{"compound": "an O vacancy holding one H in amorphous InGaZnO4 of low density (5.24 g/cm³)", "system": "Fermi level at the conduction band minimum, against ½O2 and ½H2", "method": "HISS", "remark": "a learned potential made the glass; not checked against measurements", "root-mean-square deviation of the formation energy from its site average, charge +1 [eV]": 0.33}
{"compound": "oxygen vacancy in amorphous In–Ga–Zn–O (In:Ga:Zn = 10:1:1)", "system": "E_F = E_CBM, μ = ½E(O2)", "method": "HSE06 (relaxed in HSE06)", "remark": "a learned potential made the glass; not checked against measurements; some of its traps are shallow in r2SCAN, and may ionise in a larger cell", "root-mean-square deviation of the formation energy from its site average, charge 0 [eV]": 0.44}
{"compound": "interstitial Cl in amorphous In-Ga-Zn oxide (In:Ga:Zn = 2:3:1)", "system": "Fermi level at the conduction band minimum, against ½Cl2", "method": "HISS", "remark": "a learned potential made the glass; not checked against measurements", "root-mean-square deviation of the formation energy from its site average, charge -1 [eV]": 0.53}
{"compound": "chlorine substituting for oxygen in amorphous indium gallium zinc oxide (In:Ga:Zn = 5:1:6)", "system": "E_F = E_CBM, μ referenced to ½Cl2 and ½O2", "method": "HISS", "remark": "a learned potential made the glass; not checked against measurements; some sites trap no further electrons", "root-mean-square deviation of the formation energy from its site average, charge +1 [eV]": 0.42}
{"compound": "H_O (one H on an O site) in amorphous In2O3", "system": "E_F = E_CBM, μ referenced to ½O2 and ½H2", "method": "DD-PBE0", "remark": "a learned potential made the glass; not checked against measurements", "root-mean-square deviation of the formation energy from its site average, charge +1 [eV]": 0.32}
{"compound": "Cl_O defect in a-Ga-Zn-O (Ga/Zn = 1/5)", "system": "E_F = E_CBM, μ referenced to ½Cl2 and ½O2", "method": "r2SCAN meta-GGA", "remark": "a learned potential made the glass; not checked against measurements", "root-mean-square deviation of the formation energy from its site average, charge +1 [eV]": 0.59}
{"compound": "chlorine substituting for oxygen in amorphous indium gallium zinc oxide (In:Ga:Zn = 1:2:1)", "system": "E_F = E_CBM, μ referenced to ½Cl2 and ½O2", "method": "r2SCAN meta-GGA", "remark": "a learned potential made the glass; not checked against measurements", "root-mean-square deviation of the formation energy from its site average, charge +1 [eV]": 0.55}
{"compound": "chlorine substituting for oxygen in amorphous indium gallium zinc oxide (In:Ga:Zn = 1:1:4)", "system": "E_F = E_CBM, μ referenced to ½Cl2 and ½O2", "method": "r2SCAN meta-GGA", "remark": "a learned potential made the glass; not checked against measurements; some of its traps are shallow in r2SCAN, and may ionise in a larger cell", "root-mean-square deviation of the formation energy from its site average, charge -1 [eV]": 0.62}
{"compound": "F on O's site in amorphous In-Ga oxide (In:Ga = 3:1)", "system": "Fermi level at the conduction band minimum, against ½F2 and ½O2", "method": "DD-PBE0", "remark": "a learned potential made the glass; not checked against measurements; some sites trap no further electrons; some of its traps are shallow in r2SCAN, and may ionise in a larger cell", "root-mean-square deviation of the formation energy from its site average, charge -1 [eV]": 0.70}
{"compound": "oxygen vacancy in amorphous In–Ga–Zn–O (In:Ga:Zn = 2:1:2)", "system": "E_F = E_CBM, μ = ½E(O2)", "method": "HSE06 hybrid DFT", "remark": "a learned potential made the glass; not checked against measurements; some of its traps are shallow in r2SCAN, and may ionise in a larger cell", "root-mean-square deviation of the formation energy from its site average, charge 0 [eV]": 0.36}
{"compound": "F on O's site in amorphous In-Ga-Zn oxide (In:Ga:Zn = 5:1:3)", "system": "Fermi level at the conduction band minimum, against ½F2 and ½O2", "method": "HSE06 hybrid DFT", "remark": "a learned potential made the glass; not checked against measurements; some sites trap no further electrons", "root-mean-square deviation of the formation energy from its site average, charge +1 [eV]": 0.45}
{"compound": "Cl on O's site in amorphous In-Ga-Zn oxide (In:Ga:Zn = 1:3:6)", "system": "Fermi level at the conduction band minimum, against ½Cl2 and ½O2", "method": "DD-PBE0", "remark": "a learned potential made the glass; not checked against measurements", "root-mean-square deviation of the formation energy from its site average, charge +1 [eV]": 0.75}
{"compound": "an O vacancy holding two H in amorphous In-Ga oxide (In:Ga = 2:1)", "system": "Fermi level at the conduction band minimum, against ½O2 and ½H2", "method": "HSE06 (relaxed in HSE06)", "remark": "a learned potential made the glass; not checked against measurements", "root-mean-square deviation of the formation energy from its site average, charge +2 [eV]": 0.39, "root-mean-square deviation of the formation energy from its site average, charge 0 [eV]": 0.14}
{"compound": "O vacancy with one H inside, in amorphous InGaO (cation ratio In:Ga = 1:1)", "system": "E_F = E_CBM, μ referenced to ½O2 and ½H2", "method": "r2SCAN meta-GGA", "remark": "a learned potential made the glass; not checked against measurements; some of its traps are shallow in r2SCAN, and may ionise in a larger cell", "root-mean-square deviation of the formation energy from its site average, charge -1 [eV]": 0.46}
{"compound": "oxygen vacancy in amorphous In–Ga–Zn–O (In:Ga:Zn = 2:1:1)", "system": "E_F = E_CBM, μ = ½E(O2)", "method": "DD-PBE0", "remark": "a learned potential made the glass; not checked against measurements; some of its traps are shallow in r2SCAN, and may ionise in a larger cell", "root-mean-square deviation of the formation energy from its site average, charge 0 [eV]": 0.40}
{"compound": "Cl_O defect in a-In-Ga-O (In/Ga = 1/2)", "system": "E_F = E_CBM, μ referenced to ½Cl2 and ½O2", "method": "r2SCAN meta-GGA", "remark": "a learned potential made the glass; not checked against measurements", "root-mean-square deviation of the formation energy from its site average, charge +1 [eV]": 0.68}
{"compound": "O vacancy occupied by two H in amorphous In-Ga-Zn oxide with In:Ga:Zn = 3:2:1", "system": "E_F = E_CBM, μ referenced to ½O2 and ½H2", "method": "HSE06 (relaxed in HSE06)", "remark": "a learned potential made the glass; not checked against measurements", "root-mean-square deviation of the formation energy from its site average, charge +2 [eV]": 0.42, "root-mean-square deviation of the formation energy from its site average, charge 0 [eV]": 0.36}
{"compound": "oxygen vacancy in amorphous In–Ga–Zn–O (In:Ga:Zn = 1:1:2)", "system": "E_F = E_CBM, μ = ½E(O2)", "method": "HSE06 hybrid DFT", "remark": "a learned potential made the glass; not checked against measurements; some of its traps are shallow in r2SCAN, and may ionise in a larger cell", "root-mean-square deviation of the formation energy from its site average, charge 0 [eV]": 0.41}
{"compound": "an O vacancy in amorphous In-Zn oxide (In:Zn = 1:3)", "system": "Fermi level at the conduction band minimum, against ½O2", "method": "HSE06 (relaxed in HSE06)", "remark": "a learned potential made the glass; not checked against measurements; some of its traps are shallow in r2SCAN, and may ionise in a larger cell", "root-mean-square deviation of the formation energy from its site average, charge 0 [eV]": 0.34}
{"compound": "a-In-Ga-Zn-O (In:Ga:Zn = 3:1:1) containing an H_i defect", "system": "E_F = E_CBM, μ = ½E(H2)", "method": "HSE06 hybrid DFT", "remark": "a learned potential made the glass; not checked against measurements; some of its traps are shallow in r2SCAN, and may ionise in a larger cell", "root-mean-square deviation of the formation energy from its site average, charge -1 [eV]": 0.34}
{"compound": "a-In-Ga-Zn-O (In:Ga:Zn = 1:3:2) containing an F_i defect", "system": "E_F = E_CBM, μ = ½E(F2)", "method": "HSE06 (relaxed in HSE06)", "remark": "a learned potential made the glass; not checked against measurements", "root-mean-square deviation of the formation energy from its site average, charge -1 [eV]": 0.20}
{"compound": "O vacancy with one H inside, in amorphous InZnO (cation ratio In:Zn = 2:1)", "system": "E_F = E_CBM, μ referenced to ½O2 and ½H2", "method": "DD-PBE0", "remark": "a learned potential made the glass; not checked against measurements; some of its traps are shallow in r2SCAN, and may ionise in a larger cell", "root-mean-square deviation of the formation energy from its site average, charge -1 [eV]": 0.71}
{"compound": "a-In-Ga-Zn-O (In:Ga:Zn = 1:4:1) containing an H_i defect", "system": "E_F = E_CBM, μ = ½E(H2)", "method": "HSE06 hybrid DFT", "remark": "a learned potential made the glass; not checked against measurements", "root-mean-square deviation of the formation energy from its site average, charge +1 [eV]": 0.27, "standard deviation of E_form across sites for q = -1 (only the hydride included at q = -1) [eV]": 0.41}
{"compound": "an O vacancy holding one H in amorphous In-Ga-Zn oxide (In:Ga:Zn = 4:1:1)", "system": "Fermi level at the conduction band minimum, against ½O2 and ½H2", "method": "DD-PBE0", "remark": "a learned potential made the glass; not checked against measurements; some of its traps are shallow in r2SCAN, and may ionise in a larger cell", "root-mean-square deviation of the formation energy from its site average, charge -1 [eV]": 0.49}